Computed values

r2SCAN+rVV10 predicts that a surface Ga atom (bonded to 3 O, and to O of the adsorbate; 2.0 Å below the adsorbate-free surface's top heavy atom) beside intact adsorbed CO2 on pristine am-InGaZnO$_{4}$ surface (areal coverage of 0.86 per square nanometer) (remark: one small patch, and a learned potential made the glass; a bond of the surface opens) has a shortest Ga–O bond length of 1.79 angstrom, a largest bonded Ga–O distance of 1.89 angstrom and a gallium–oxygen bond distance to the adsorbate of 1.85 angstrom.